the study of doping limits (r2SCAN+rVV10, against HSE06's band edges) run on tetragonal Cu₂MgSnSe₄ (I4̄) finished: n-type doping limit (E_CBM − E_F) = 0.36 eV, E_pin(p-type) − E_VBM = 0.16 eV